Calculated properties

r2SCAN run on VWMo3 (Cmcm) finished: average QTAIM charge of V = 0.71 e, average QTAIM charge of W = -0.19 e, average QTAIM charge of Mo = -0.17 e
r2SCAN run on orthorhombic Sr2LaPd (#63) finished: average QTAIM charge of Sr = 1.07 e, average QTAIM charge of La = 0.02 e, average QTAIM charge of Pd = -2.17 e
r2SCAN+U+rVV10 run on monoclinic CoTiI6 (#12) finished: average QTAIM charge of Co = 0.90 e, average QTAIM charge of Ti = 1.76 e, average QTAIM charge of I = -0.44 e
r2SCAN+U run on rhombohedral Ni2FeTi3(PO4)6 (#146) finished: average QTAIM charge of Ni = 1.47 e, average QTAIM charge of Fe = 1.61 e, average QTAIM charge of Ti = 2.48 e, average QTAIM charge of P = 3.90 e, average QTAIM charge of O = -1.47 e
r2SCAN+rVV10 run on C4H20I8N2O4Sb2 (P21/c) finished: average QTAIM charge of N = -1.13 e, average QTAIM charge of H = 0.38 e, average QTAIM charge of Sb = 1.04 e, average QTAIM charge of C = 0.27 e, average QTAIM charge of O = -1.22 e, average QTAIM charge of I = -0.45 e
r2SCAN run on orthorhombic CaRh (#63) finished: average QTAIM charge of Ca = 1.27 e, average QTAIM charge of Rh = -1.27 e
r2SCAN run on orthorhombic Hf2ZnGa3 (#65) finished: average QTAIM charge of Hf = 1.20 e, average QTAIM charge of Zn = -0.33 e, average QTAIM charge of Ga = -0.69 e
r2SCAN run on orthorhombic La2CuGe6 (#38) finished: average QTAIM charge of La = 1.45 e, average QTAIM charge of Cu = -0.28 e, average QTAIM charge of Ge = -0.44 e
r2SCAN run on rhombohedral Ca3MnNb3N8 (#166) finished: average QTAIM charge of Ca = 1.44 e, average QTAIM charge of Mn = 1.60 e, average QTAIM charge of Nb = 2.36 e, average QTAIM charge of N = -1.62 e
r2SCAN+U+rVV10 run on tetragonal NiOBr (#129) finished: average QTAIM charge of Ni = 1.31 e, average QTAIM charge of O = -1.21 e, average QTAIM charge of Br = -0.10 e
r2SCAN run on monoclinic Y(HF)(BF4)2F (#11) finished: average QTAIM charge of Y = 2.49 e, average QTAIM charge of B = 2.53 e, average QTAIM charge of H = 0.77 e, average QTAIM charge of F = -0.83 e
r2SCAN run on monoclinic La2Ir2Si2C (#12) finished: average QTAIM charge of La = 1.54 e, average QTAIM charge of Ir = -1.19 e, average QTAIM charge of Si = 0.15 e, average QTAIM charge of C = -0.99 e